Computed values

crystal & space group & case & method & remark & result \\
\hline
WTaCo6 & P-6m2 & - & MACE-MPA-0 (machine-learned potential) & - & lowest optical phonon at the zone centre (negative if imaginary) 94.13 cm⁻¹ \\
YGaAl2N4 & #156 & - & PBE & - & lowest optical phonon at the zone centre (negative if imaginary) 68.40 cm⁻¹; mean electronic relative permittivity 5.955; long-wavelength refractive index (mean over directions) 2.440 \\
TiVCo2Si2 & Pmc21 & - & PET-OMat-S (machine-learned potential) & - & lowest optical phonon at the zone centre (negative if imaginary) 134.9 cm⁻¹ \\
TaW2 & Fmmm & - & EAM (force field) & - & lowest optical phonon at the zone centre (negative if imaginary) 87.20 cm⁻¹ \\
InGa5As2N8 & P-42m & - & MACE-MPA-0 (machine-learned potential) & - & lowest optical phonon at the zone centre (negative if imaginary) -144.8 cm⁻¹ \\
SnPBr & #156 & on the lattice of SnAsBr & LDA & - & lowest optical phonon at the zone centre (negative if imaginary) 41.77 cm⁻¹ \\
ordered Ge0.25Si0.75O2 & #65 & -1.6% biaxial strain in the (001) plane & PBEsol & - & lowest optical phonon at the zone centre (negative if imaginary) 193.2 cm⁻¹; mean electronic relative permittivity 3.649; long-wavelength refractive index (mean over directions) 1.910 \\
ordered Mg0.5Cd0.25Zn0.25S & #121 & -1.2% biaxial strain in the (001) plane & PBE & - & lowest optical phonon at the zone centre (negative if imaginary) 75.71 cm⁻¹; mean electronic relative permittivity 4.918; long-wavelength refractive index (mean over directions) 2.218; birefringence (extraordinary less ordinary index) -0.024 \\
NaCuSe & #129 & - & PBEsol & - & lowest optical phonon at the zone centre (negative if imaginary) 52.60 cm⁻¹ \\
Hg5S2Se3 & I-4m2 & - & PET-OMat-S (machine-learned potential) & - & lowest optical phonon at the zone centre (negative if imaginary) 21.10 cm⁻¹ \\
tungsten(IV) sulfide (WS2) & #194 & +2.4% biaxial strain in the (0001) plane, other dimensions held & PET-MAD-S 1.6+D3(BJ) (machine-learned potential) & - & lowest optical phonon at the zone centre (negative if imaginary) 17.57 cm⁻¹ \\
ordered CdS0.25Se0.25Te0.5 & #6 & +3% biaxial strain in the (001) plane, other dimensions held & PET-OMat-S (machine-learned potential) & - & lowest optical phonon at the zone centre (negative if imaginary) 30.55 cm⁻¹ \\
cubic perovskite strontium titanium oxide & - & +2.25% shear strain between [110] and [001] & PBEsol & doubtful & lowest optical phonon at the zone centre (negative if imaginary) -89.31 cm⁻¹ \\
rutile SnO2 & P42/mnm & +3% uniaxial strain along [001] & r2SCAN & - & lowest optical phonon at the zone centre (negative if imaginary) 125.7 cm⁻¹ \\
Mn2FeCo3Ni6 & #25 & - & MACE-MPA-0 (machine-learned potential) & - & lowest optical phonon at the zone centre (negative if imaginary) 106.2 cm⁻¹ \\
hcp elemental cadmium & - & - & LDA & - & lowest optical phonon at the zone centre (negative if imaginary) 42.44 cm⁻¹ \\
ordered RuSn0.75Si0.25 & #146 & - & PET-OMat-S (machine-learned potential) & - & lowest optical phonon at the zone centre (negative if imaginary) 92.00 cm⁻¹ \\
Sr2ZrTaO6 & #123 & - & MACE-MPA-0 (machine-learned potential) & - & lowest optical phonon at the zone centre (negative if imaginary) -118.0 cm⁻¹ \\
ordered Ca0.5Sr0.5TiO3 & #123 & - & PET-OMAD-S (machine-learned potential) & - & lowest optical phonon at the zone centre (negative if imaginary) -127.4 cm⁻¹ \\
Sr2TiNbO6 & P4/mmm & - & SevenNet-0 (machine-learned potential) & - & lowest optical phonon at the zone centre (negative if imaginary) 77.76 cm⁻¹ \\
LuNbMo4 & F-43m & - & PET-OMat-S (machine-learned potential) & - & lowest optical phonon at the zone centre (negative if imaginary) 141.5 cm⁻¹ \\
NbReS4 & - & isolated sheet & PBEsol & - & lowest optical phonon at the zone centre (negative if imaginary) 145.2 cm⁻¹ \\
ordered TaAs1.5P0.5 & #8 & -2% uniaxial strain along [001] & PET-OMat-S (machine-learned potential) & - & lowest optical phonon at the zone centre (negative if imaginary) 106.0 cm⁻¹ \\
TaCrC2 & #166 & - & SevenNet-l3i5 (machine-learned potential) & - & lowest optical phonon at the zone centre (negative if imaginary) 81.13 cm⁻¹ \\
GaAl2P2As & #44 & +4.5% shear strain between [001] and [100] & PBEsol & - & lowest optical phonon at the zone centre (negative if imaginary) 96.84 cm⁻¹ \\
Zn6S2Se3Te & #156 & - & PET-MAD-S 1.6 (machine-learned potential) & - & lowest optical phonon at the zone centre (negative if imaginary) 32.74 cm⁻¹ \\
NaNbS2 & P63/mmc & - & PBE & - & lowest optical phonon at the zone centre (negative if imaginary) 51.84 cm⁻¹ \\
ordered Si0.5Ge0.5 & #51 & -3% biaxial strain in the (100) plane, other dimensions held & Tersoff (force field) & - & lowest optical phonon at the zone centre (negative if imaginary) 179.2 cm⁻¹ \\
AlPN2 & #187 & - & PBE+D3(BJ) & - & lowest optical phonon at the zone centre (negative if imaginary) -427.4 cm⁻¹ \\
B20 CoGe & P213 & at 2 GPa & PBEsol & - & lowest optical phonon at the zone centre (negative if imaginary) 145.5 cm⁻¹ \\
GaAl2Sb3 & #156 & - & PBE & - & lowest optical phonon at the zone centre (negative if imaginary) 47.93 cm⁻¹ \\
CsGeI3 & R3m & +1% biaxial strain in the (11-20) plane & PBEsol & - & lowest optical phonon at the zone centre (negative if imaginary) 19.05 cm⁻¹ \\